{"compound": "amorphous InGaZnO4 (cooled at 270 K/ps)", "system": "Ga atom (bonded to 4 O; 3.71 Å from the defect) at an O vacancy holding one H (charge +1; as H on metal; the missing O was bonded to 2 In and 1 Zn; nearest metals Zn at 1.9 Å, In at 2.1 Å, In at 2.3 Å, Ga at 3.2 Å and Ga at 3.3 Å)", "method": "HSE06 on r²SCAN geometries", "remark": "such values missed their lab check; a learned potential made the glass", "gallium-71 quadrupolar coupling C_Q [MHz]": 19.6}